Calculated properties

fluorinated α-Al2O3(0001), with 15.3 F per nm², top Al atom (originally bonded to 3 O and 3 F) carrying 2 acnac (the surface has 2 F fewer; acnac = 4-iminopent-2-en-2-olate), 1.37 nm² cell
functional: r²SCAN+rVV10
remark: a state may be metastable; crowded by its periodic images
Bader charge of the Al atom: 2.59 e
total Bader charge of the ligands: -1.61 e
outward displacement of the Al atom: 2.77 Å
length of the Al atom's shortest bond to the surface: 1.78 Å
number of the Al atom's remaining bonds to the surface: 1

B2 AgSc in Pm-3m, no. 221, r2SCAN structure
functional: DFT-HSE06
mean Fermi velocity: 7.42 ×10⁵ m/s

first intermediate in the aqueous cleavage of the Si-N bond of Si(NH2)3-N(SiH3)2 (a cluster model of silicon nitride) by HF with H3O⁺, 3 further explicit waters, etchant at 1 mol/L, its parts already together, associative path; at this point: adduct
functional: ωB97M-V/SMD//B3LYP-D4
Si-N Wiberg bond order (bond to the leaving group): 0.74
intrinsic atomic orbital charge on the central Si: 1.72 e
intrinsic atomic orbital charge on the leaving N: -1.33 e
Si-O Wiberg bond order (new bond): 0.43

c-indium oxide, aluminum-on-indium substitution adjacent to a carbon-on-oxygen substitution, charge +2, C1 symmetry, local vibrational mode: the 6th highest of 7
functional: DFT-r2SCAN
remark: the structure may be metastable in r2SCAN; may lie within the host's longitudinal optical band
share of the mode's kinetic energy (on an O 1.78 Å from the defect's Al, the higher in share of 2 such): 0.38
share of the mode's kinetic energy (on an O 1.78 Å from the defect's Al, the lower in share of 2 such): 0.33
share of the mode's kinetic energy (on the defect's Al): 0.11